DFT results

Formula & Case & Method & Remark & Equilibrium charge state over the entire bandgap of amorphous In₃GaZn₂O₈ [e] \\
\hline
Al on In's site near the interface of amorphous Al2O3 on amorphous In3GaZn2O8 & 2.3 Å into the amorphous In3GaZn2O8 from interface 1 & TASK & one site in one model; shallow levels aren't counted & 0.00 \\